Calculated properties

We ran HSE06 on r2SCAN geometries on a Ga atom (bonded to 4 O; 3.32 Å from the defect) at an O vacancy (charge +2; the missing O was bonded to 1 In, 1 Ga and 1 Zn; nearest metals Ga at 2.0 Å, Zn at 2.1 Å, In at 2.3 Å, Ga at 2.6 Å and Ga at 3.3 Å) in low-density amorphous InGaZnO4 (5.53 g/cm³) (remark: such values missed their lab check; a learned potential made the glass; includes a lasting rearrangement of the glass) and found that its ⁷¹Ga NMR quadrupolar coupling parameter C_Q is 27.0 MHz.